DFT results

PBEsol run on white tin (elemental tin), uniaxially strained by +1% along [100] (remark: without LO-TO splitting) finished: highest Γ-point phonon frequency = 134 cm⁻¹; vs measured: unstrained Sn (β-Sn, I41/amd): highest zone-centre phonon = 132.5 cm⁻¹ (Γ5 mode, neutron scattering)
PBEsol run on Na2Fe2OTe2 (space group I4/mmm), keeping the Na2Fe2OSe2 lattice finished: density of states N(E) averaged over approximately E_F ± 0.2 eV = 0.755 states/eV per atom, spin polarization P close to the Fermi level = -11.36 %, maximum spin magnetic moment on a single atom = 2.580 Bohr magnetons
PBEsol run on BaHfSe3 (space group R-3c) (remark: doubtful) finished: direction-averaged optical dielectric constant = 11.88, polarization-averaged long-wavelength refractive index = 3.447
r2SCAN run on Cd2Rh2Ge (space group C2/m) finished: density of states N(E) averaged over approximately E_F ± 0.4 eV = 0.405 states/eV per atom, highest phonon frequency at q = 0 for the cell used in the calculation = 323.9 cm⁻¹
r2SCAN+D3(BJ)-ATM run on In2Al (space group I4/mcm) finished: atomic volume = 23 A^3/atom
PBEsol run on LiC2HO2 (space group P-1), uniaxially strained by -1.5% along [100] finished: lowest ω_opt(Γ) (< 0 if imaginary) = 98.79 cm⁻¹, direction-averaged optical dielectric constant = 2.806, polarization-averaged long-wavelength refractive index = 1.675
r2SCAN+D3(BJ) run on monoclinic aluminum orthoniobate (space group C2/m) finished: direction-averaged optical dielectric constant = 3.899, polarization-averaged long-wavelength refractive index = 1.975
PBEsol run on MgZn3Se4 (space group P-43m), on the lattice of MgZn3S4 (remark: doubtful: two programs disagree under PBEsol) finished: lowest ω_opt(Γ) (< 0 if imaginary) = -26.28 cm⁻¹
HSE06+D3 run on AuS2Cl (space group C2221) finished: computed smallest valence-to-conduction band gap at the same k-point = 1.909 eV
PBEsol+D3 run on Li3LuBr6 (space group R3) finished: atomic volume = 24 A^3/atom
HSE06 run on SnWSSe3 (space group P3m1) (remark: doubtful) finished: computed smallest valence-to-conduction band gap at the same k-point = 1.612 eV
MACE-MPA-0+D3(BJ) (machine-learned potential) run on Sn2TiS2Se4 (space group P-3m1), +3% biaxial strain in the (0001) plane, other dimensions held (remark: without LO-TO splitting) finished: highest Γ-point phonon frequency = 268 cm⁻¹
r2SCAN run on antiperovskite Mg3NBi finished: m_h* (harmonic average over directions) = 0.161 m0
rev-vdW-DF2 run on FeTaCSe2 (space group P3m1) finished: formation energy per atom = -0.5 eV/atom
r2SCAN+D3(BJ) run on ScBiO3 (space group C2/m) finished: direction-averaged optical dielectric constant = 5.264, polarization-averaged long-wavelength refractive index = 2.294
r2SCAN run on MoCdInF6 (space group P312) (remark: without LO-TO splitting) finished: highest Γ-point phonon frequency = 483 cm⁻¹
PBEsol run on Hf8Rh2AgAu (space group I4/mmm) finished: density of states N(E) averaged over approximately E_F ± 0.4 eV = 0.614 states/eV per atom, Hill-averaged shear modulus G_H = 62.25 GPa, Young's modulus (Voigt–Reuss–Hill average) = 163.6 GPa, highest phonon frequency at q = 0 for the cell used in the calculation = 175.7 cm⁻¹, enthalpy of mixing ΔH_mix from the P4/mmm end members Hf4RhAu and Hf4RhAg = -1.457 meV atom⁻¹, ν_VRH = 0.314
PBEsol run on Sr2BaGa (space group P4mm) finished: atomic volume = 41 A^3/atom
HSE06 run on Rb2K2CdP2 (space group R-3m) finished: computed smallest valence-to-conduction band gap at the same k-point = 1.550 eV
LDA run on Rh2Co3Ni (space group C2/m), ε = +2% along [001], all other strain components zero finished: magnetization M = 1.1 Bohr magnetons per atom
rVV10 run on Sn4SeS5 (space group Pm) finished: formation energy per atom = -0.5 eV/atom
AFQMC run on CsHSe (space group P21/m) finished: cohesion energy = 2.773 eV/atom
PET-OMat-S (machine-learned potential) run on GdNi2B2C (gadolinium nickel borocarbide) (space group I4/mmm) (remark: without LO-TO splitting) finished: highest Γ-point phonon frequency = 1268 cm⁻¹
SevenNet-l3i5 (machine-learned potential) run on LaGaOTe2 (space group Pca21) finished: atomic volume = 26 A^3/atom